{"formula": "Sr2H3(NH2)", "sg": "Imm2", "xc": "a fit to the RPA's screening (on r2SCAN's bands)", "screening wavenumber [Å⁻¹]": 1.13}
{"formula": "Ag2AcBS4", "sg": "I-42m", "xc": "a fit to the RPA's screening (on r2SCAN's bands)", "screening wavenumber [Å⁻¹]": 1.34}
{"formula": "calcium oxide CaO2", "sg": "Pnma", "xc": "a fit to the RPA's screening (on r2SCAN's bands)", "screening wavenumber [Å⁻¹]": 1.43}
{"formula": "indium protactinium oxide InPaO4", "sg": "C2/c", "xc": "a fit to the RPA's screening (on r2SCAN's bands)", "screening wavenumber [Å⁻¹]": 1.44}
{"formula": "cesium potassium antimonide CsK2Sb", "sg": "Fm-3m", "xc": "a fit to the RPA's screening (on r2SCAN's bands)", "screening wavenumber [Å⁻¹]": 1.08}
{"formula": "Na5LiSb2", "sg": "P-4m2", "xc": "a fit to the RPA's screening (on r2SCAN's bands)", "screening wavenumber [Å⁻¹]": 1.02}
{"formula": "ordered TlI0.5Br0.5", "sg": "R-3m", "xc": "a fit to the RPA's screening (on r2SCAN's bands)", "screening wavenumber [Å⁻¹]": 1.10}
{"formula": "CdGeP2 chalcopyrite", "xc": "a fit to the RPA's screening (on r2SCAN's bands)", "screening wavenumber [Å⁻¹]": 1.23}